Simulation summary

Q: What does r2SCAN meta-GGA give for Mg8Ga3 [#2]?
A: The 4s-projected local density of states at the Fermi level per eV per gallium atom is 0.041 and the 4p-projected local density of states at the Fermi level per eV per gallium atom is 0.42.

Task: estimate the r2SCAN meta-GGA result for Nd3Co13B2 [#191].
Answer: ωp 2.98 eV, root mean square (RMS) electron velocity on the Fermi surface 2.34 ×10⁵ m/s, bulk resistivity × electron mean free path 16.9 ×10⁻¹⁶ Ω m², ωp,min 2.89 eV, largest principal value of ωp 3.15 eV and product of resistivity and electron mean free path along the most favourable axis 15.2 ×10⁻¹⁶ Ω m²

Task: estimate the r2SCAN meta-GGA result for NbCoCuGa [#216].
Answer: E_above_hull 135 meV/atom, cohesive energy per atom 4.63 eV atom⁻¹ and volumetric mass density 8.90 g/cm^3

Q: What does r2SCAN meta-GGA give for Ag6OF4 [#9]?
A: The r2SCAN band gap before spin-orbit correction is 0.29 eV.

Q: What does r2SCAN+rVV10 give for SrMo6Te6 [#174]?
A: The ΔHf is -0.5 eV atom⁻¹.

Task: estimate the r2SCAN meta-GGA result for Ca3Ag2Sn [#164].
Answer: ΔHf -0.5 eV atom⁻¹

Q: What does r2SCAN meta-GGA give for HfTiC [#12]?
A: The Bader partial charge averaged over Hf sites is 1.04 e, the Bader partial charge averaged over Ti sites is 1.25 e and the Bader partial charge averaged over C sites is -2.29 e.

Task: estimate the r2SCAN+rVV10 result for C13H16BNO2 [#15].
Answer: band-gap shift per unit pressure -105 meV/GPa, calculated volume deformation potential of the band gap aV 0.81 eV, calculated direct band gap deformation potential ∂Eg,dir/∂ln V 1.03 eV and bulk modulus under hydrostatic loading 7.7 GPa

Task: estimate the r2SCAN+rVV10 result for C10H4Cl5NO2S [#2].
Answer: E_above_hull 410 meV/atom, cohesive energy per atom 4.66 eV atom⁻¹ and volumetric mass density 1.86 g/cm^3

Task: estimate the r2SCAN+U result for FeGaSbO6 [#15].
Answer: C44 105 GPa, C55 105 GPa, C66 84.4 GPa, C15 32.8 GPa, C25 9.0 GPa and C35 26.3 GPa

Q: What does r2SCAN meta-GGA give for Mg2Ag9Ga [P4/mmm]?
A: The 4d-projected local density of states at the Fermi level per eV per silver atom is 0.040, the 4s-projected local density of states at the Fermi level per eV per gallium atom is 0.085 and the 4p-projected local density of states at the Fermi level per eV per gallium atom is 0.61.

Q: What does r2SCAN meta-GGA give for PaO2 [Fm-3m]?
A: The ωp is 3.16 eV, the root mean square (RMS) electron velocity on the Fermi surface is 2.85 ×10⁵ m/s and the bulk resistivity × electron mean free path is 14.2 ×10⁻¹⁶ Ω m².

Task: estimate the r2SCAN meta-GGA result for RbKTeO3 [#147].
Answer: conduction-band effective mass parallel to the ab plane 1.1 m_e and electron effective mass along [001] 2.1 m_e

Task: estimate the r2SCAN meta-GGA result for SrCaSn2 [#123].
Answer: N(EF) with SOC 0.28 per eV per atom

Q: What does r2SCAN+rVV10 give for C28H36N2 [#2]?
A: The ΔE(VB1–VB2) is 0.28 eV.

Task: estimate the r2SCAN meta-GGA result for Zr3InN [Cmcm].
Answer: resistivity–mean free path product along the worst axis 51.0 ×10⁻¹⁶ Ω m²